First-principles data

Compound & System & Method & Remark & Result \\
\hline
H at an interstitial site in a-In2O3 & 180-atom cell, configuration 6 & HISS & a learned potential made the glass; the activation energy is too high, to judge by measurements; the highest saddle's energy is only estimated & long-range migration barrier from the deepest site (charge +1) 1.52 eV \\
hcp Ru (10-12)[1-210] symmetric tilt grain boundary & - & r2SCAN & not checked against measurements & work of separation 5.69 J/m² \\
(110) face of molybdenum with one phosphorus atom incorporated substitutionally in its first atomic layer & - & r²SCAN+rVV10 on rescaled rev-vdW-DF2 geometries & the same calculation in rev-vdW-DF2 missed its lab check on pure metals & substitution energy (P taken from gaseous PH3 minus 3/2 H2, Mo returned to solid Mo) -2.06 eV; segregation energy (from the like site 4.4 Å deep, negative if this site is favored) -2.05 eV \\
Na + Mo system (two neutral atoms in free space) & lowest-lying state found, central collision (b = 0), energy in the centre-of-mass frame & scalar-relativistic CCSD(T) & not checked against measurements & distance of closest approach (at 10 eV) 1.557 Å; distance of closest approach (at 30 eV) 1.265 Å; distance of closest approach (at 100 eV) 0.956 Å; distance of closest approach (at 300 eV) 0.700 Å; distance of closest approach (at 1000 eV) 0.489 Å; distance of closest approach (at 3000 eV) 0.3199 Å \\
bare α-Al2O3(0001) & ordered monolayer of the carboxylic acid C12H24O3 (R-COOH → RCOO* + H*, R = 11-hydroxyundecyl, H* on a surface anion) & rev-vdW-DF2 & this kind of calculation missed its lab check & packing density with the lowest energy per molecule (out of 2.56, 3.41 and 5.11) 3.41 molecules/nm² \\
(100) surface of β-ZrF4 with one ZrF4 unit added & reaction Zr* + 4 F* + 2 SiCl4(g) → ZrF2Cl2(g) + 2 SiFCl3(g) at the added Zr atom (originally bonded to 6 F), surface unit cell of 1.54 nm² & ωB97M-V//r²SCAN+rVV10 & r2SCAN+rVV10 missed its lab check on which materials etch & overall reaction energy per atom removed 1.44 eV \\
the reaction CCN* → CN* + C* on Si-terminated tetragonal MoSi2(112) & - & optB88-vdW//rev-vdW-DF2 & the same calculation in rev-vdW-DF2 missed its lab check & activation barrier from the adsorbed reactant 1.73 eV \\
In-Ga-Zn oxide (amorphous, 3:1:1 metal atomic ratio) & In atom (neighbours O at 2.10, 2.14, 2.16, 2.31, 2.37 and 2.38 Å; nearest metal In at 3.34 Å; 4.77 Å from the defect) at an O vacancy (charge +1; the missing O was bonded to 3 In and 1 Ga; nearest metals Ga at 1.7 Å, In at 2.2 Å, In at 2.5 Å, In at 2.9 Å and In at 3.4 Å) & r2SCAN & not checked against measurements; a learned potential made the glass; this method's Ga and In couplings were 30 to 70% too small in two measured radicals; the isotropic part lacks core polarization; this form is never the stable one in HSE06 & isotropic ¹¹⁵In hyperfine coupling 61.5 MHz; principal ¹¹⁵In hyperfine value (smallest in size) 59.6 MHz; principal ¹¹⁵In hyperfine value (middle in size) 60.0 MHz; principal ¹¹⁵In hyperfine value (largest in size) 64.9 MHz \\